V3Hf2Ta3C8 (Pm), +3% biaxial strain in the (100) plane
functional: DFT-PBEsol
average volume per atom: 11.1 A^3/atom